According to G0W0@ωB97X-D3(BJ)//ωB97X-D3(BJ), gaseous Ir(MeCp)(CO)2 (name: dicarbonyl(methylcyclopentadienyl)iridium) (remark: not checked against measurements) has an ionisation energy of occupied level 13, counted from the highest, degenerate levels grouped of 15.0 eV, an ionisation energy of occupied level 14, counted from the highest, degenerate levels grouped of 15.0 eV, an ionisation energy of occupied level 15, counted from the highest, degenerate levels grouped of 15.1 eV, an ionisation energy of occupied level 16, counted from the highest, degenerate levels grouped of 15.5 eV, an ionisation energy of occupied level 17, counted from the highest, degenerate levels grouped of 15.9 eV and an ionisation energy of occupied level 18, counted from the highest, degenerate levels grouped of 16.2 eV. According to G0W0@ωB97X-D3(BJ)//ωB97X-D3(BJ), gaseous SiMe3(StBu) (name: (tert-butanethiolato)trimethylsilane) has an ionisation energy of occupied level 13, counted from the highest, degenerate levels grouped of 16.0 eV and an ionisation energy of occupied level 14, counted from the highest, degenerate levels grouped of 18.0 eV. At the G0W0@ωB97X-D3(BJ)//ωB97X-D3(BJ) level, gaseous Hf(NMe2)3(NSi2H6) (name: tris(dimethylamido)(disilylamido)hafnium) (remark: not checked against measurements) shows an ionisation energy of occupied level 13, counted from the highest, degenerate levels grouped of 15.0 eV, an ionisation energy of occupied level 14, counted from the highest, degenerate levels grouped of 15.4 eV, an ionisation energy of occupied level 15, counted from the highest, degenerate levels grouped of 16.0 eV, an ionisation energy of occupied level 16, counted from the highest, degenerate levels grouped of 16.7 eV, an ionisation energy of occupied level 17, counted from the highest, degenerate levels grouped of 18.0 eV and an ionisation energy of occupied level 18, counted from the highest, degenerate levels grouped of 19.8 eV. According to G0W0@ωB97X-D3(BJ)//ωB97X-D3(BJ), gaseous VCp2 (name: bis(cyclopentadienyl)vanadium) (remark: not checked against measurements) has an ionisation energy of occupied level 13, counted from the highest, degenerate levels grouped of 22.3 eV and an ionisation energy of occupied level 14, counted from the highest, degenerate levels grouped of 26.8 eV. According to G0W0@ωB97X-D3(BJ)//ωB97X-D3(BJ), gaseous Si(NH2)(NMe2)3 (name: aminotris(dimethylamino)silane) has an ionisation energy of occupied level 13, counted from the highest, degenerate levels grouped of 16.6 eV, an ionisation energy of occupied level 14, counted from the highest, degenerate levels grouped of 17.3 eV and an ionisation energy of occupied level 15, counted from the highest, degenerate levels grouped of 20.0 eV. At the G0W0@ωB97X-D3(BJ)//ωB97X-D3(BJ) level, gaseous Ir(Me-amd)(cod) (name: (1,5-cyclooctadiene)(N,N'-dimethylacetamidinato)iridium) (remark: not checked against measurements) shows an ionisation energy of occupied level 13, counted from the highest, degenerate levels grouped of 14.2 eV, an ionisation energy of occupied level 14, counted from the highest, degenerate levels grouped of 14.2 eV, an ionisation energy of occupied level 15, counted from the highest, degenerate levels grouped of 14.8 eV, an ionisation energy of occupied level 16, counted from the highest, degenerate levels grouped of 15.2 eV, an ionisation energy of occupied level 17, counted from the highest, degenerate levels grouped of 15.6 eV and an ionisation energy of occupied level 18, counted from the highest, degenerate levels grouped of 16.2 eV. At the G0W0@ωB97X-D3(BJ)//ωB97X-D3(BJ) level, gaseous WH2F3 (name: trifluorodihydridotungsten) (remark: not checked against measurements) shows an ionisation energy of occupied level 13, counted from the highest, degenerate levels grouped of 37.6 eV. According to G0W0@ωB97X-D3(BJ)//ωB97X-D3(BJ), gaseous Zr(SiMe3)Cl3 (name: trichloro(trimethylsilyl)zirconium) (remark: not checked against measurements) has an ionisation energy of occupied level 13, counted from the highest, degenerate levels grouped of 24.5 eV and an ionisation energy of occupied level 14, counted from the highest, degenerate levels grouped of 38.0 eV.